DFT-r2SCAN run on Ag2 Ca1 Mg2 N6 Si2 Sr1 (space group C2) finished: hole eff. mass (directional harmonic avg.) = 1.510 mₑ
WC run on Li2CdSTe (space group P3m1) finished: conduction-band effective mass = 0.16 mₑ